As measured, WO3 (P21/c) has a cohesive energy of 2439.8 kJ/mol, or 6.3217 eV per atom (standard enthalpy of atomisation at 298 K) and a density of 7.16 g/cm³ (crystalline, approximate). As measured, WO3 (monoclinic, P21/c) has a formation enthalpy of -842.7 kJ/mol (298 K). r2SCAN meta-GGA gives WO3 (P63/mcm) an energy above hull (E_hull) of 15 meV per atom, an E_coh per atom of 6.42 eV/atom, a volumetric mass density of 6.40 g cm⁻³ and a DFT+SOC formation energy of -2.283 eV/atom.
r2SCAN meta-GGA gives orthorhombic Al1 B1 O4 Sr1 (Pccn) (at 600 K) a median phonon MFP for thermal transport of 1.7 nm, a median speed of heat-carrying phonons of 2.2 km/s and a median phonon lifetime (heat-carrying modes) of 0.76 ps.